Calculated properties

At the r2SCAN+rVV10 level, ordered Hg₀.₅Zn₀.₅Te(100) surface (space group P4̄m2) (top layer HgTe, then ZnTe and, on the other side, top layer ZnTe, then HgTe) shows a mean surface energy of 0.34 J/m² and a mean tensile surface stress averaged over directions of 0.4 N/m.

At the r²SCAN level, CuCrSnS₄(001) surface (space group Imma) (top layer 2 S, then 2 Sn and, on the other side, top layer Cu, then Cr₂S₄) shows a mean surface energy of 0.64 J/m², a filled surface states above valence top of 0.38 eV and a mean tensile surface stress averaged over directions of 0.6 N/m.

According to r²SCAN, rock-salt hafnium(III) nitride(111) surface (space group Fm3̄m) (top layer N, then Hf and, on the other side, top layer Hf, then N) has a mean surface energy of 2.61 J/m² and a mean tensile surface stress averaged over directions of -2.1 N/m.

According to r²SCAN, Li₂IrSi₃(101̄1) surface (space group P6₃/mmc) (top layer 2 Si, then Ir and, on the other side, top layer Li, then LiSi) has a mean surface energy of 1.40 J/m² and a mean tensile surface stress averaged over directions of 1.0 N/m.

According to r²SCAN, the (11-21) surface of Mg3RuPd2Sn3 (space group P-62m) (ending in Ru over Sn and, on the other side, ending in 2 Pd over 2 Mg) has a mean surface energy of 0.93 J/m² and a mean tensile surface stress averaged over directions of 1.4 N/m.

According to r²SCAN, LaBCO(100) surface (space group Pmmm) (top layer Ba₂LaO₂, then Cu₃O₅ and, on the other side, top layer Cu₃O₅, then Ba₂LaO₂) has a mean surface energy of 1.30 J/m² and a mean tensile surface stress averaged over directions of 1.2 N/m.

According to r²SCAN, LaPdIn(0001) surface (space group P6̄2m) (top layer Pd₂In₃, then La₃Pd and, on the other side, top layer La₃Pd, then Pd₂In₃) has a mean surface energy of 1.20 J/m² and a mean tensile surface stress averaged over directions of 0.7 N/m.

According to r2SCAN+U, the (110) surface of GeVO4 (space group Cmmm) (ending in O over Ge and, on the other side, ending in O over V) has a mean surface energy of 1.18 J/m², a filled surface states above valence top of 0.35 eV and a mean tensile surface stress averaged over directions of 1.8 N/m.

At the r²SCAN level, the (0001) surface of Hf3IrCu2Al3 (space group P-62m) (ending in Cu2Al3 over Hf3Ir and, on the other side, ending in Hf3Ir over Cu2Al3) shows a mean surface energy of 2.28 J/m² and a mean tensile surface stress averaged over directions of 2.2 N/m.

At the r²SCAN level, TiW₃(100) surface (space group P4/mmm) (top layer 2 W, then TiW and, on the other side, top layer TiW, then 2 W) shows a mean surface energy of 3.05 J/m² and a mean tensile surface stress averaged over directions of 4.2 N/m.

According to r²SCAN, Sc₂NiIrAl₄(100) surface (space group Amm2) (top layer Al, then ScNi and, on the other side, top layer Al, then ScIr) has a mean surface energy of 1.86 J/m² and a mean tensile surface stress averaged over directions of 1.7 N/m.

At the r2SCAN+rVV10 level, the (110) surface of Ag2BeSnTe4 (space group I-42m) (ending in BeSnTe2 over Te and, on the other side, ending in Te over 2 Ag) shows a mean surface energy of 0.43 J/m² and a mean tensile surface stress averaged over directions of 0.7 N/m.